Calculated properties

MEAM (force field) predicts that B2 PdAl (Pm-3m) (+1% biaxial strain in the (110) plane) has a strain energy of 1.777 meV/atom and an average of the two in-plane principal stresses (tension taken as positive) of 2.104 GPa.
PET-OMAD-S (machine-learned potential) predicts that MgZn3O4 (I-42m) (-1.2% biaxial strain in the (001) plane) has a strain energy of 1.133 meV/atom and an average of the two in-plane principal stresses (tension taken as positive) of -1.289 GPa.
PBE+D3(BJ) gives Zn₂NCl (R3m) (+1% biaxial strain in the (0001) plane) a strain energy of 1.808 meV/atom and an average of the two in-plane principal stresses (tension taken as positive) of 1.892 GPa.
PBE+D3(BJ) gives Sb2S3 (Pnma) (+1.5% uniaxial strain along [010], other dimensions held) a strain energy of 1.555 meV/atom and a uniaxial stress (+ tensile, − compressive) of 1.398 GPa.
SevenNet-0 (machine-learned potential) predicts that Ce₂SnSiO₈ (I-4m2) (+2% biaxial strain in the (110) plane) has a strain energy of 6.013 meV/atom and an average of the two in-plane principal stresses (tension taken as positive) of 3.408 GPa.
SevenNet-l3i5 (machine-learned potential) gives Ti2CGe MAX phase (P63/mmc) (+3% uniaxial strain along [0001], other dimensions held) a strain energy of 7.112 meV/atom and a uniaxial stress (+ tensile, − compressive) of 5.612 GPa.
PET-OMAD-S (machine-learned potential) gives ScZnAlO₄ (R3m) (+2% biaxial strain in the (0001) plane) a strain energy of 7.585 meV/atom and an average of the two in-plane principal stresses (tension taken as positive) of 5.413 GPa.
GFN1-xTB (tight binding) predicts that SnGeSi4 (P3m1) (+1.5% uniaxial strain along [1-100]) has a strain energy of 1.401 meV/atom and a uniaxial stress (+ tensile, − compressive) of 1.299 GPa.
rSCAN gives a 2D sheet of WSe₂ (tungsten diselenide) (+4% biaxial strain in its plane) a strain energy of 44.81 meV/atom and an average in-plane stress σ_2D (+ tensile, − compressive) of 5.360 N/m.
SevenNet-0+D3(BJ) (machine-learned potential) predicts that beta-cristobalite SiO2 (I-42d) (+1.5% biaxial strain in the (001) plane, other dimensions held) has a strain energy of 0.840 meV/atom and an average of the two in-plane principal stresses (tension taken as positive) of 0.614 GPa.
MACE-MPA-0 (machine-learned potential) gives TaNbO₅ (Pm) (-3% uniaxial strain along [001]) (remark: doubtful) a strain energy of 5.454 meV/atom and a uniaxial stress (+ tensile, − compressive) of -3.907 GPa.
PET-OMat-S (machine-learned potential) gives Na12Au2CuAgO8 (Amm2) (-2% biaxial strain in the (001) plane) a strain energy of 4.402 meV/atom and an average of the two in-plane principal stresses (tension taken as positive) of -1.989 GPa.
DFT-r2SCAN predicts that a sheet of GaSe (-1% biaxial strain in its plane) has a strain energy of 2.004 meV/atom and an average in-plane stress σ_2D (+ tensile, − compressive) of -0.984 N/m.
DFT-PBEsol gives cubic zinc selenide (-2% biaxial strain in the (001) plane) a strain energy of 4.909 meV/atom and an average of the two in-plane principal stresses (tension taken as positive) of -1.681 GPa.
DFT-r2SCAN predicts that tetragonal ZrOS (P4/nmm) (-2% uniaxial strain along [110]) has a strain energy of 4.771 meV/atom and a uniaxial stress (+ tensile, − compressive) of -5.667 GPa.
DFT-PBE predicts that La₂ScLuO₆ (Pm) (-0.5% uniaxial strain along [001]) has a strain energy of 0.166 meV/atom and a uniaxial stress (+ tensile, − compressive) of -0.587 GPa.
DFT (LDA) gives SnSiGe₂ (P3m1) (+1.6% biaxial strain in the (0001) plane) a strain energy of 5.410 meV/atom and an average of the two in-plane principal stresses (tension taken as positive) of 2.131 GPa.
PET-OMat-S+D3(BJ) (machine-learned potential) predicts that ScGaO₃ (C2/m) (-3% uniaxial strain along [100]) has a strain energy of 5.029 meV/atom and a uniaxial stress (+ tensile, − compressive) of -4.435 GPa.
CHGNet 0.3.0 (machine-learned potential) gives Ti₃VSi₈ (C222) (+1% biaxial strain in the (001) plane) a strain energy of 1.411 meV/atom and an average of the two in-plane principal stresses (tension taken as positive) of 1.565 GPa.
PET-MAD-S 1.6 (machine-learned potential) predicts that hexagonal antiperovskite NaBa₃N (+4.5% shear strain between [0001] and [1-100]) has a strain energy of 0.875 meV/atom and a shear component of the stress tensor of 0.152 GPa.
SevenNet-0 (machine-learned potential) gives HfGeSi₂O₈ (I-4m2) (+1% biaxial strain in the (110) plane) a strain energy of 1.987 meV/atom and an average of the two in-plane principal stresses (tension taken as positive) of 3.048 GPa.
PET-MAD-S 1.6 (machine-learned potential) predicts that SnSeN2S (I-4m2) (-1% uniaxial strain along [110]) has a strain energy of 0.914 meV/atom and a uniaxial stress (+ tensile, − compressive) of -1.688 GPa.
DFT-PBE gives Fe₂S₃ (iron(III) sulfide) (R-3c) (-0.8% biaxial strain in the (0001) plane) a strain energy of 1.778 meV/atom and an average of the two in-plane principal stresses (tension taken as positive) of -2.314 GPa.
DFT-PBEsol gives CaTi₄P₆O₂₄ (R-3) (+0.75% uniaxial strain along [0001]) a strain energy of 0.187 meV/atom and a uniaxial stress (+ tensile, − compressive) of 0.652 GPa.
PET-OMat-S (machine-learned potential) predicts that GaAlNP (P3m1) (-1.2% uniaxial strain along [11-20]) has a strain energy of 1.069 meV/atom and a uniaxial stress (+ tensile, − compressive) of -1.738 GPa.
SevenNet-0 (machine-learned potential) predicts that Mn₃CuZn₄ (Im-3m) (-3% biaxial strain in the (111) plane) has a strain energy of 11.30 meV/atom and an average of the two in-plane principal stresses (tension taken as positive) of -4.326 GPa.
PET-MAD-S 1.6 (machine-learned potential) gives HfZrN₂ (P4mm) (+2% biaxial strain in the (001) plane, other dimensions held) a strain energy of 15.88 meV/atom and an average of the two in-plane principal stresses (tension taken as positive) of 10.10 GPa.
DFT-PBE predicts that YScSi2O7 (C2) (-1% biaxial strain in the (001) plane) has a strain energy of 1.873 meV/atom and an average of the two in-plane principal stresses (tension taken as positive) of -2.209 GPa.
CHGNet 0.3.0 (machine-learned potential) predicts that Tl5Bi3 (I4/mcm) (+0.75% uniaxial strain along [100]) has a strain energy of 0.046 meV/atom and a uniaxial stress (+ tensile, − compressive) of 0.059 GPa.
GFN1-xTB (tight binding) predicts that WMoSe₄ (P-6m2) (-1.2% biaxial strain in the (0001) plane) has a strain energy of 3.065 meV/atom and an average of the two in-plane principal stresses (tension taken as positive) of -2.169 GPa.
PET-MAD-S 1.6 (machine-learned potential) gives Ba₂PbGeF₁₂ (C2/m) (-1.5% uniaxial strain along [010]) a strain energy of 0.618 meV/atom and a uniaxial stress (+ tensile, − compressive) of -0.903 GPa.
MACE-MPA-0 (machine-learned potential) predicts that Ti3VO8 (Cm) (-0.5% biaxial strain in the (001) plane) has a strain energy of 0.319 meV/atom and an average of the two in-plane principal stresses (tension taken as positive) of -0.798 GPa.